| Formula | Symmetry | Case | Method | Remark | Result | measured |
|---|---|---|---|---|---|---|
| eta2-AlCu | C2/m, No. 12 | (010)-oriented surface, 4.0 Å thin film | DFT-LDA | - | work function 4.82 eV | - |
| InGaSSe | R3m | sheet, 3 layers | PBE+D3 | doubtful | ionization energy 6.13 eV | - |
| MnP-type palladium monosilicide | - | (100)-oriented surface, 11.2 Å thin film | DFT (PBE) | - | work function 4.85 eV | - |
| RuNiSi2 | P2_1, No. 4 | (100)-oriented surface, 4.6 Å thin film | r2SCAN meta-GGA | - | mean distance to the nearest neighbour 2.306 Å; distance between the film's outermost nuclei 3.341 Å; shortest distance between two atoms 2.305 Å | - |
| Cd2ZnTe3 | I-4m2 | Cu substituting for Zn, 1 in 5 | DFT (PBEsol) | doubtful | net spin moment of the cell 0.239 μB; largest spin moment on one atom 0.048 μB | - |
| Be2BiI | P3m1, No. 156 | (11-20)-oriented surface, 8.2 Å thin film | DFT (PBE) | doubtful: the cells may differ in a second way, such as a distortion that only some of them made, so their differences needn't come from the stated change | electron affinity 3.68 eV | - |
| Al3N2P | P3m1 | neutral H interstitial, 24-atom cell | r2SCAN meta-GGA | doubtful | density of states within about 0.4 eV of the Fermi level 0.064 states/eV per atom | - |
| MnZnS2 | Cm, No. 8 | neutral Zn(i), 32-atom cell, μi = μi(pure element) | DFT (PBE) | - | formation energy 1.99 eV | - |
| rutile VO2 | P42/mnm | - | DFT (PBE) | - | lattice constant a 4.588 Å; lattice constant c 2.843 Å; density 4.603 g/cm³; mean distance to the nearest neighbour 1.925 Å; shortest distance between two atoms 1.925 Å | a = 4.55, c = 2.86 Å (rutile, high-temperature phase, above 68 C), density = 4.65 g/cm³ (tetragonal, theoretical density) |
| Si9Ge3N16 | P1, No. 1 | - | PET-OMat-S (machine-learned potential) | - | shear modulus (Hill average) 119.0 GPa; Young's modulus (Hill average) 298.4 GPa; highest zone-centre vibration of the computed cell 996.3 cm⁻¹; energy of mixing from Ge3N4 and Si3N4 in the P31c structure 3.681 meV/atom; Poisson's ratio (Hill average) 0.253; longitudinal speed of sound in a polycrystal 9.883 km/s | - |
| HfZr3 | P-6m2 | - | DFT (PBEsol) | - | density of states within about 0.2 eV of the Fermi level 0.977 states/eV per atom; mean Fermi velocity 3.069 10⁵ m/s; shear modulus (Hill average) 36.43 GPa; Young's modulus (Hill average) 97.69 GPa; elastic constant C11 155.8 GPa; elastic constant C12 71.89 GPa | - |
| Si5GeN8 | Pm | C substituting for N (site 2 of 8), 1 in 16 | r2SCAN0 | doubtful | theoretical widest gap near the Fermi level 3.375 eV | - |
| MoVS2Se2 | P-6m2, No. 187 | neutral Mo(S), 24-atom cell, μi = μi(pure element) | rev-vdW-DF2 | - | formation energy 4.59 eV | - |
| chalcopyrite copper aluminium ditelluride | - | (110)-oriented surface, 6.4 Å thin film | DFT (PBEsol) | doubtful: the gap is so narrow that the bands may be crossed or inverted | theoretical smallest direct gap 0.289 eV | bulk CuAlTe2 (chalcopyrite, I-42d): band gap = 2.06 eV (300 K) |
| AuAg3 | P63/mmc | - | revTPSS | doubtful | density of states within about 0.4 eV of the Fermi level 0.234 states/eV per atom | - |
| GaAlN2 | P3m1, No. 156 | (11-20)-oriented surface, 9.4 Å thin film | GLLB-SC | - | theoretical band gap 4.43 eV | - |
| Hf2ZrTiN4Br4 | Fmm2, No. 42 | atomically thin sheet, number of layers: 2 | HSEsol | - | theoretical band gap 2.25 eV | - |
| Sc3In2N5 | C2/m, No. 12 | Pb(Sc) (site 1 of 2), sublattice concentration 1/9 | DFT-LDA | doubtful | net spin moment of the cell 0.015 μB; largest spin moment on one atom 0.002 μB | - |
| Cs2PdI6 | I4/mmm, No. 139 | (100)-oriented surface, 4.4 Å thin film | CHGNet 0.3.0+D3(BJ) (machine-learned potential) | - | surface energy 0.18 J/m2 | - |
| WTaS3Se | P3m1, No. 156 | neutral S(W), 24-atom host supercell | PBE+D3(BJ) | - | density of states within about 0.4 eV of the Fermi level 0.513 states/eV per atom | - |
| Na3In2CoO6 | C2/m | - | LDA+U | doubtful: it includes the strain energy of another functional's geometry | energy of mixing from NaCoO2 and NaInO2 in the R-3m structure 47.20 meV/atom | - |
| CaZrPt6 | P4/mmm, No. 123 | neutral Pt(i), 32-atom host supercell | DFT (PBE) | - | largest shift of a host atom 1.128 Å | - |
| Hf2NbN3 | Immm | (001) surface, 14.2 Å film | DFT (PBEsol) | - | work function 3.55 eV | - |
| TeMoO6 | P4cc, No. 103 | - | DFT (PBEsol) | - | highest zone-centre vibration of the computed cell 1035 cm⁻¹ | - |
| Cs2Tl2Cl3F3 | R3m, No. 160 | neutral V(Cs) (12-fold site), 30-atom cell, μi = μi(pure element) | DFT (PBE) | - | formation energy 4.96 eV | - |
| HfZr3O8 | P1, No. 1 | - | MACE-MPA-0+D3(BJ) (machine-learned potential) | - | shear modulus (Hill average) 99.29 GPa; Young's modulus (Hill average) 257.3 GPa; highest zone-centre vibration of the computed cell 685.8 cm⁻¹; energy of mixing from ZrO2 and HfO2 in the Pca21 structure 1.614 meV/atom; Poisson's ratio (Hill average) 0.296; longitudinal speed of sound in a polycrystal 6.997 km/s | - |
| HfZr3TiN5 | R3m, No. 160 | C(N) (site 1 of 5), x_C = 20% | r2SCAN meta-GGA | - | lattice constant a 3.214 Å; lattice constant c 39.12 Å; mean distance from the doped site to its 6 nearest neighbours 2.284 Å; change in volume per atom 1.625 % | - |
| CoNi | P4/mmm | - | LDA (VWN) | - | net magnetic moment 1.09 μB/atom | Co0.5Ni0.5 (alloy, Fm-3m): saturation moment per atom = 1.14 μB |
| CdZn5O6 | P3m1, No. 156 | Fe(Zn) (site 1 of 5), sublattice concentration 1/15 | r2SCAN meta-GGA | doubtful: it includes the strain energy of another functional's geometry | substitution energy 0.43 eV | - |
| full-Heusler MnCo2Sb | - | - | MACE-MPA-0 (machine-learned potential) | - | volume 13.5 Å³/atom | - |
| Mg2CdZnO4 | P3m1, No. 156 | - | MACE-MPA-0+D3(BJ) (machine-learned potential) | - | volume 13.0 Å³/atom | - |
| SiSn | F-43m, No. 216 | (110)-oriented surface, 12.7 Å film with H-terminated surfaces | LAK | - | electron affinity 3.18 eV | - |